DFT results

The nitrogen-zirconium pair (N_O–Zr_Si) in low quartz (silica) (charge +2, spin 1/2, about C1 symmetry, nucleus: Si with 3 O at 1.58 to 1.69 Å and 1 N at 1.79 Å, 1.79 Å from the atom with the most spin) was studied in PBEsol on HSE06 geometries (remark: the isotropic part lacks core polarization), where its Si-29 contact hyperfine constant equals 9.55 MHz and its axial spin-dipolar term b of the ²⁹Si A-tensor (A∥ = a_iso + 2b) equals -1.60 MHz.
A C atom (bonded to 3 H and O; C-O 1.39 Å) of intact adsorbed Ti(OMe)4 on surface-hydroxylated m-HfO₂(1̄11) (2.3 OH_t and 2.3 OH_br per nm²) (coverage 0.76 per nm²) was studied in r²SCAN+rVV10 (remark: a bond of the surface opens), where its C–H bond length equals 1.09 Å and its height above the topmost non-hydrogen atom of the adsorbate-free surface equals 3.8 Å.